Computed values

formula  system  method  remark  result
CrB-type AlHf  lattice constants a < c < b  RPBE + Boltzmann transport with electron-phonon scattering  the same calculation in r2SCAN missed its lab check  electron-phonon resistivity at 295 K along [100] 16.9 μΩ cm; ρph along the b axis at 295 K 47.9 μΩ cm; electrical resistivity due to phonon scattering at 295 K, current along c 39.6 μΩ cm; electron-phonon resistivity ρe-ph at 295 K (inverse of the orientationally averaged conductivity) 28.5 μΩ cm; electron mean free path at 295 K, ρλ/ρph 4.61 nm
gaseous InCl(OMe)  name: chloro(methoxo)indium  PBE0-D3(BJ)//ωB97X-D3(BJ)  not checked against measurements  ionisation energy (vertical) 8.66 eV; IP_ad 7.80 eV; EA_v 2.25 eV; EA_adiab 2.86 eV; negative-ion vertical detachment energy 3.24 eV